Computed values

Within HSE06, the point defect Va_{P}⁰ in Ga₂PAs [P2₁/m] (32-atom cell, from the pure elements) (remark: doubtful: it includes the strain energy of another functional's geometry) is found to have an E_form of 2.53 eV.

The point defect Va_{O}⁰ (site 4 of 6) in tungsten titanium oxide (WTi₃O₈) [Pmm2] (24-atom cell, from the pure elements) was studied in PBEsol, where its E_form equals 4.42 eV.

Within r²SCAN+SOC, a neutral Zr-on-Hf antisite in HfZr3 [Pmm2] (32-atom cell, Hf-rich) (remark: doubtful: it includes the strain energy of another functional's geometry) is found to have an E_form of -0.01 eV.

Within PET-OMat-S (machine-learned potential), the point defect Hf_{Ni}⁰ (14-fold site) in hafnium nickel germanide (HfNi₃Ge₂) [P6₃/mmc] (36-atom cell, from the pure elements) is found to have an E_form of 0.23 eV.

The point defect Oᵢ⁰ in barium platinum tin germanide (BaPtSnGe₂) [I4mm] (25-atom cell, from the pure elements) was studied in revTPSS (remark: doubtful: it includes the strain energy of another functional's geometry), where its E_form equals -2.20 eV.

The point defect Hᵢ⁰ in barium copper silicide (Ba₃Cu₃Si₂) [R-3m] (32-atom cell, from the pure elements) was studied in r2SCAN, where its E_form equals -0.21 eV.

The point defect Va_{As}⁰ in titanium arsenide (Ti₄As₃) [I-43d] (28-atom cell, As-rich) was studied in r2SCAN, where its E_form equals 2.94 eV.

Within r2SCAN, the point defect Va_{Mg}⁰ (next to 1 Ga, 10 Mg and 1 Zn) in intermetallic Mg₁₄ZnGa [P-6m2] (48-atom cell, from the pure elements) (remark: doubtful) is found to have an E_form of 0.67 eV.

The point defect Va_{Cs}⁰ in CsTe₂O₆ [Fd-3m] (36-atom cell, from the pure elements) was studied in MACE-MPA-0 (machine-learned potential), where its E_form equals 3.92 eV.

Within SevenNet-0 (machine-learned potential), a neutral La vacancy (next to 2 Sb and 4 Se) in La2SbSe [P4/mmm] (32-atom cell, from the pure elements) is found to have an E_form of 2.24 eV.

The point defect Va_{Mo}⁰ in intermetallic TaW₅Mo₂ [I4/mmm] (32-atom cell, from the pure elements) was studied in MS-PBEl (remark: doubtful: it includes the strain energy of another functional's geometry), where its E_form equals 4.34 eV.

Within PBEsol, the point defect Va_{Ga}⁰ (site 1 of 3) in scandium indium gallium nitride (Sc₂In₃Ga₃N₈) [Cm] (32-atom cell, from the pure elements) (remark: doubtful: the cell, or its vacuum, may be too small for this result) is found to have an E_form of 6.34 eV.

Within r²SCAN+D4, a neutral Te vacancy (site 2 of 2) in MgGa2Se2Te2 [P1] (35-atom cell, from the pure elements) (remark: doubtful: it includes the strain energy of another functional's geometry) is found to have an E_form of 2.52 eV.

The point defect Zn_{Nb}⁰ (site 2 of 5) in intermetallic Nb₁₄WZn [P4/mmm] (32-atom cell, from the pure elements) was studied in PBEsol, where its E_form equals -0.07 eV.

Within PET-OMat-S (machine-learned potential), the point defect Va_{Tl}⁰ (10-fold site) in thallium cobalt chloride (Tl₃CoCl₅) [I4/mcm] (36-atom cell, from the pure elements) is found to have an E_form of 1.57 eV.

Within mBEEF, the point defect Va_{Tl}⁰ in thallium bismuth chloride (TlBi₂Cl₇) [P-1] (40-atom cell, from the pure elements) (remark: doubtful: it includes the strain energy of another functional's geometry) is found to have an E_form of 3.37 eV.